Calculated properties

* MgCd3Hg2Te6 (#156), ε_[1-100] = +1.2%, uniaxial: r2SCAN lowest Γ-point phonon frequency excluding acoustic modes (imaginary reported as negative) 16.28 1/cm
* Rh2AgZn3 (Cmmm): SevenNet-l3i5 (machine-learned potential) lowest Γ-point phonon frequency excluding acoustic modes (imaginary reported as negative) 64.83 1/cm
* hcp Au, ε_[11-20] = -0.5%, uniaxial: EAM (force field) lowest Γ-point phonon frequency excluding acoustic modes (imaginary reported as negative) 49.33 1/cm
* Sn2SiC (#156), ε_[0001] = +1%, uniaxial: PBEsol lowest Γ-point phonon frequency excluding acoustic modes (imaginary reported as negative) 54.34 1/cm
* Pb4CdS5 (#166): LDA lowest Γ-point phonon frequency excluding acoustic modes (imaginary reported as negative) 36.91 1/cm
* Ba2Sr2Ti2Te7Se (#1), pressure: 4 GPa: r2SCAN (remark: doubtful: it relaxed to a cell whose proportions differ from the given one's by over 8%) lowest Γ-point phonon frequency excluding acoustic modes (imaginary reported as negative) 32.23 1/cm
* K2PF5 (#107): SevenNet-l3i5 (machine-learned potential) lowest Γ-point phonon frequency excluding acoustic modes (imaginary reported as negative) 52.19 1/cm
* Rb2GaScO4 (#10), constrained to the K2GaScO4 lattice: r2SCAN+D3(BJ) lowest Γ-point phonon frequency excluding acoustic modes (imaginary reported as negative) 109.5 1/cm, mean high-frequency relative permittivity 3.813, n_avg (long-wavelength limit, mean over directions) 1.953